Computed values

According to GGA-PBEsol, a (11-20) surface slab of Y2C (about 7 Å thick, with scandium in place of the outermost yttrium) has a near-Fermi-level density of states (DOS, window half-width ≈ 0.2 eV) of 1.052 states/eV per atom.